DFT results

4H-SiC, substitutional P on the Si site neighboring substitutional Sc on the Si site (P_Si–Sc_Si), 4H polytype, charge +1, spin 1/2, on the quasi-cubic site of Si and the quasi-cubic site of Si, about C1 symmetry, nucleus: C with 4 Si at 1.88 to 1.90 Å, 2.8 Å from the atom with the most spin / r2SCAN on HSE06 geometries (remark: in a test radical the isotropic part was over 25% off the all-electron value) / isotropic HFCC for ¹³C 14.5 MHz / dipolar part of the ¹³C hyperfine interaction, (A∥ − A_iso)/2 8.59 MHz
cubic diamond (C), substitutional Si atom neighboring a monovacancy (Si_C–V_C), charge 0, spin 1, about D3d symmetry, nucleus: C with 4 C at 1.53 to 1.55 Å, 2.46 Å from the atom with the most spin, mean of 12 alike / r2SCAN on HSE06 geometries (remark: in a test radical the isotropic part was over 25% off the all-electron value) / isotropic HFCC for ¹³C 4.50 MHz / dipolar part of the ¹³C hyperfine interaction, (A∥ − A_iso)/2 1.44 MHz